Calculated properties

Compound	Symmetry	Functional	Result
C12H12CoN10O2	Aea2	r2SCAN+rVV10	mean Bader atomic volume of cobalt 9.3 Å³; mean Bader atomic volume of carbon 9.9 Å³; mean Bader atomic volume of oxygen 17.3 Å³; mean Bader atomic volume of nitrogen 12.9 Å³; mean Bader atomic volume of hydrogen 4.5 Å³
SrPtAuAl5	Imm2	r2SCAN meta-GGA	mean Bader atomic volume of strontium 18.8 Å³; mean Bader atomic volume of platinum 39.2 Å³; mean Bader atomic volume of gold 37.3 Å³; mean Bader atomic volume of aluminum 11.7 Å³